First-principles data

PdSbSe$_{3}$ (space group P2$_{1}$/m); r²SCAN+rVV10; worst-axis resistivity scaling figure of merit ρ$_{0}$ × λ 27.1 ×10⁻¹⁶ Ω m²